DFT results

compound, space group, case, method, result
MnTiSe₃, No. 12, -, r2SCAN, "electrons per atom (filled shells, Mn 3d) 5.3; band centre from the valence band top (filled shells, Mn 3d) -3.38 eV; electrons per atom (filled shells, Ti 3d) 2.6; band centre from the valence band top (filled shells, Ti 3d) -3.11 eV; electrons per atom (filled shells, Se 4p) 4.7; band centre from the valence band top (filled shells, Se 4p) -3.18 eV"
Sc₅Fe₂In₄, No. 55, -, r2SCAN, nearest neighbours (Sc–Fe) 2.64 Å; nearest neighbours (Fe–In) 2.77 Å; nearest neighbours (Sc–In) 2.99 Å
Nd2Ir3Ge5, Ibam, -, r2SCAN, unscreened plasma energy of free electrons 2.53 eV; least unscreened plasma energy over polarisations 2.43 eV; lowest plasmon 17.13 eV; sunlight absorbed by an opaque piece 51 %; daylight through a 10 nm film 31 %; width of hyperbolic range 0.00 eV
PdCu₄Zn₄, No. 139, -, r2SCAN, mean Bader basin volume (Pd) 16.8 Å³; mean Bader basin volume (Cu) 12.4 Å³; mean Bader basin volume (Zn) 12.1 Å³
La₈Co₂Ru, No. 12, Mössbauer signal from 99Ru nuclei, r2SCAN, isomer shift against Ru metal (Ru) 0.15 mm/s; quadrupole coupling (Ru) -0.29 mm/s; field gradient Vzz (Ru) -3.76 ×10²¹ V/m²; field gradient's asymmetry (Ru) 0.83
Cr₂MnFeN, No. 123, -, r2SCAN, volume 11.6 Å³ per atom
MnFeSn₄, No. 97, -, r2SCAN, states at the Fermi level 0.46 per eV per atom
Hf6SnC, R-3, -, r2SCAN, volume 20.1 Å³ per atom
Sr3Zn2Ga4, C2/m, -, r2SCAN, states at the Fermi level 0.60 per eV per atom
La₂Ni₇Al₁₂, No. 174, -, r2SCAN, states at the Fermi level per eV per atom of its element (La 5d) 0.52; states at the Fermi level per eV per atom of its element (La 4f) 0.041; states at the Fermi level per eV per atom of its element (Ni 3d) 0.31; states at the Fermi level per eV per atom of its element (Al 3p) 0.21
Y₄FeGe₈, No. 25, -, r2SCAN, elastic constant (C11) 169 GPa; elastic constant (C12) 36.4 GPa; elastic constant (C13) 58.2 GPa; elastic constant (C22) 150 GPa; elastic constant (C23) 57.7 GPa; elastic constant (C33) 99.9 GPa
LuNiGe, No. 62, -, r2SCAN, plasma frequency 3.80 eV; rms Fermi velocity 4.51 ×10⁵ m/s; resistivity times mean free path 16.2 ×10⁻¹⁶ Ω m²; lowest plasma frequency 3.25 eV; highest plasma frequency 4.63 eV; resistivity times mean free path along best axis 10.5 ×10⁻¹⁶ Ω m²
Nb₃BrCl₇, No. 8, -, r²SCAN+rVV10, electron mass within layers 4.8 m_e; electron density of states mass 3.6 m_e; effective density of conduction states at 300 K 1.7e+20 per cm³; distance to the next conduction band of its spin 0.90 eV; distance to the conduction bottom of the other spin 0.35 eV; hole mass 2.9 m_e
InTeS₂, No. 166, -, r²SCAN+rVV10, field gradient Vzz (In) 0.82 ×10²¹ V/m²; field gradient's asymmetry (In) 0.00; quadrupole coupling size (In) 15.3 MHz; highest NQR line (In) 2.54 MHz; field gradient Vzz (Te) 84.7 ×10²¹ V/m²; field gradient's asymmetry (Te) 0.00
Ag₃Sc₃SnSe₈, No. 166, -, r2SCAN, interband onset 1.06 eV; sunlight absorbed by an opaque piece 70 %; daylight through a 10 nm film 53 %; width of hyperbolic range 0.00 eV; mean interband ε2 from 800 to 2500 nm 0.97
FeCo₄Al, No. 12, -, r2SCAN, "electrons per atom (filled shells, Fe 3d) 6.7; band centre from the Fermi level (filled shells, Fe 3d) -3.31 eV; electrons per atom (filled shells, Co 3d) 7.8; band centre from the Fermi level (filled shells, Co 3d) -2.91 eV; electrons per atom (filled shells, Al 3p) 2.7; band centre from the Fermi level (filled shells, Al 3p) -4.29 eV"